Calculations on a neutral Ga vacancy (VGa) (site 5 of 5) in Ga₅N₄As (R3m) (vs. pure elements, 30 atoms/cell) with SOGGA (remark: doubtful: it includes the strain energy of another functional's geometry) yield a formation energy of 3.58 eV.
With r²SCAN, we obtain for the (101̄0) face of Pd₃Ni₃Ge₂Si (P6̄2m) (5.4 Å thick) a mean distance to the nearest neighbour of 2.346 Å, a distance between the film's outermost nuclei of 3.868 Å and a shortest distance between two atoms of 2.293 Å.